Simulation summary

α-cristobalite SiO$_2$(101) surface with 4.9 single silanol groups per nm², band of the antisymmetric C-H stretch of CH3 bonded to two Al (the higher in wavenumber of 2 such; one mode per cell) at the reacting site after the step O-SiMe3* + Al2Me6 → O-Al2Me5* + SiMe4 (earlier: SiMe3(NMe2) binds at O-H and loses NMe2 as HNMe2), 1.6 nm² cell; r2SCAN+rVV10 (remark: not checked against measurements; the product may have lower forms); infrared intensity (per cell, field normal to the surface) 0.0 km/mol